Crystal & System & Functional & Remark & Si-H bond length within the adsorbate [Å] \\
\hline
SiH4 adsorbed on Si-terminated Mo3Si(110) precovered with 17.7 F per nm² & 1.35 nm² cell & rev-vdW-DF2 & the surface itself rearranges; it may split as it lands & 1.49 \\